DFT results

PBEsol gives 4H-Ag (P63/mmc) (-3% biaxial strain in the (0001) plane) a resistivity times mean free path, ρλ (in the basal plane) of 7.941 10⁻¹⁶ Ω m², a resistivity times mean free path, ρλ (along c) of 8.805 10⁻¹⁶ Ω m² and a mean in-plane stress, positive in tension of -8.824 GPa.
In the lab, B (amorphous) shows a smallest direct gap of 2.08 eV (298 K, onset of direct absorption, tentative assignment, 0.37 um film, optical absorption). optB86b-vdW predicts that α-boron (biaxial ε$_{∥}$ = -2%, (0001) plane) has a computed smallest direct gap of 1.412 eV.
As measured, BN (phase not stated) has a band gap of 6.4 eV (300 K, indirect). GW (G0W0@PBE) gives w-BN (P63mc) a computed band gap of 6.90 eV.
PBE gives PdNiSi$_{4}$ (P4/mmm) (at the lattice parameters of CoNiSi$_{4}$) a computed band gap of 0.00 eV.